Calculated properties

AlGa5N6 (space group P3m1, #156) by DFT-r2SCAN (remark: doubtful: it includes the strain energy of another functional's geometry) -> ΔHf -0.81 eV per atom
Ge3Si (space group P63mc, #186) by RPBE -> ΔHf 0.03 eV per atom
Au3PdSr2Ge4 (space group Ibam, #72), 50% unlike-species pairs, Ibam ordering by PET-OMat-S (machine-learned potential) -> ΔHf -0.55 eV per atom
SnGeSi6 (space group P-42m) by PET-OMat-S (machine-learned potential) -> ΔHf 0.08 eV per atom
anti-NiAs-type niobium nitride, optimized from the NiAs prototype by DFT (LDA) (remark: doubtful: it includes the strain energy of another functional's geometry) -> ΔHf -1.61 eV per atom [observed: NbN (phase not stated): formation enthalpy -236.4 kJ/mol (298.15 K)]
WMoAs2I2 (space group P-6m2) by DFT (LDA) -> ΔHf 0.15 eV per atom
WSTe (space group R3m, #160) by r²SCAN+rVV10 -> ΔHf -0.45 eV per atom
SnPt2YP (space group P4/nmm, #129) by DFT (LDA) (remark: doubtful: it includes the strain energy of another functional's geometry) -> ΔHf -0.87 eV per atom
Al2W3Ti3C4 (space group P3m1, #156) by MACE-MPA-0 (machine-learned potential) -> ΔHf -0.46 eV per atom
NbAlAs2Cl2 (space group P2/m, #10) by DFT (LDA) (remark: doubtful: it includes the strain energy of another functional's geometry) -> ΔHf -0.60 eV per atom
V2LiO5 (space group Pmn21, #31) by PBE+U -> ΔHf -2.41 eV per atom
Ga2Ag2TeSe3 (space group Fmm2, #42) by DFT-PBE -> ΔHf -0.37 eV per atom
PtFeLaSi2 (space group I-4m2, #119) by DFT-r2SCAN (remark: doubtful: it includes the strain energy of another functional's geometry) -> ΔHf -0.77 eV per atom
perovskite thallium manganese fluoride by DFT-PBEsol (remark: not the ground state) -> ΔHf -2.00 eV per atom
MoW2Ge2Si4 (space group Cm, #8) by DFT-PBEsol -> ΔHf -0.36 eV per atom
HfAl2SrO6 (space group R32, #155) by DFT-PBEsol -> ΔHf -3.11 eV per atom